crystal, case, method, remark, E_vac − E_VBM [eV]
HfZrSe4, "ultrathin sheet, uniaxially strained by +3% along a shortest lattice vector", hybrid DFT (HSE06), -, 5.98
SnGeS4, "sheet, -1% uniaxial strain in its plane, at right angles to a shortest lattice vector", DFT (PBE), -, 6.57
Sn2Se3Te, ultrathin sheet, DFT (PBE), doubtful, 5.34
Al3Se2S, sheet, r²SCAN+D3(BJ), -, 6.13
Sn2SSe, "ultrathin sheet, uniaxially strained by +1.2% along a shortest lattice vector", DFT (PBE), doubtful, 4.34
ZrPtS2Se2, "ultrathin sheet, uniaxially strained by +1.5% along a shortest lattice vector", DFT (PBEsol), doubtful, 5.83
AuAlSe2, "sheet, +3% biaxial strain in its plane", PBE0@PBE, doubtful, 6.26
Bi4Se3S3, ultrathin sheet, RPBE, doubtful, 5.04
PdSeO3, ultrathin sheet, HSE06@PBE, -, 6.45
Zr2SSe3, "ultrathin sheet, using the Sn2SSe3 cell parameters", DFT (PBE), -, 5.89
Sc6SSe4Te4, sheet, DFT (PBEsol), doubtful, 5.30
Cr2I2ClBr3, "ultrathin sheet, strained -0.5% along both in-plane axes", DFT (PBE), doubtful, 6.20
GeBi2Te4, ultrathin sheet, DFT (PBEsol), doubtful, 5.21
Hf3ZrSe8, "ultrathin sheet, uniaxially strained by +1.5% along a shortest lattice vector", DFT (r2SCAN), -, 5.94
WS2, sheet, optB88-vdW, -, 5.98
MoSSe, "ultrathin sheet, strained +1% along both in-plane axes", HSE06@PBE, doubtful, 5.59
In4Se3S, ultrathin sheet, HSE06@PBE, doubtful, 6.50
Si3H, "sheet, +2% biaxial strain in its plane", BLYP, -, 4.66
Bi2Ga2As3Br3, "sheet, on the lattice of Bi2In2As3Br3", rVV10, doubtful, 5.87
SnPtS2Se2, ultrathin sheet, DFT (r2SCAN), doubtful, 5.73
MoS2, ultrathin sheet, hybrid DFT (HSE06), -, 6.32
Bi2Te2Se, "ultrathin sheet, strained +1.6% along both in-plane axes", PBE0@PBE, -, 6.14
W3S4Se2, "ultrathin sheet, +3% uniaxial strain along the shortest lattice vector, other dimensions fixed", DFT (PBE), doubtful, 5.12
Sn2BiNbO6, "ultrathin sheet, strained +3.2% along both in-plane axes", BLYP, -, 5.27